{"compound": "AlPtPr", "space_group": "Pnma", "method": "DFT-r2SCAN", "Vzz at the Pt nucleus [×10²¹ V/m²]": 31.9, "electric field gradient asymmetry η at the platinum nucleus": 0.23}